Simulation summary

At the DFT-r2SCAN level, La₁₂Rh₂Ir₅ (space group #12) shows a formation energy of -0.6 eV per atom.
According to DFT-r2SCAN, B2 MnRh has a formation energy of -0.4 eV per atom.
According to DFT-r2SCAN, CrFe₄Pd₁₅ (space group #123) has a formation energy of -0.1 eV per atom.
According to DFT-r2SCAN, Mg₄AgIn₃ (space group #123) has a formation energy of -0.1 eV per atom.
At the DFT-r2SCAN level, Ni2SnGe (space group P-6m2) shows a formation energy of -0.2 eV per atom.
At the r2SCAN+rVV10 level, Ba2PaSbS6 (space group P4/mmm) shows a formation energy of -1.7 eV per atom.
According to DFT-r2SCAN, K₂TmYO₄ (space group #10) has a formation energy of -3.1 eV per atom.
At the DFT-r2SCAN level, Nb₄Al₃ (space group #191) shows a formation energy of -0.3 eV per atom.
According to DFT-r2SCAN, La₄ON₃ (space group #221) has a formation energy of -2.0 eV per atom.
At the r2SCAN+rVV10 level, C₈H₁₆CuIN₄S₂ (space group #15) shows a formation energy of -0.1 eV per atom.
According to DFT-r2SCAN, Ba2CdSi2O7 (space group P-421m) has a formation energy of -2.9 eV per atom.
At the DFT-r2SCAN level, Y₅P₄O (space group #79) shows a formation energy of -2.1 eV per atom.
At the r2SCAN+rVV10 level, ordered Hf₀.₂Ti₀.₈Te₂ (space group #164) shows a formation energy of -0.9 eV per atom.
At the r2SCAN+U level, PbBi2NiO6 (space group R3) shows a formation energy of -1.2 eV per atom.
At the r2SCAN+rVV10 level, Ag₂GeSbTe₄ (space group #10) shows a formation energy of -0.1 eV per atom.
At the r2SCAN+rVV10 level, C₂₀H₁₄CdO₁₀ (space group #2) shows a formation energy of -0.5 eV per atom.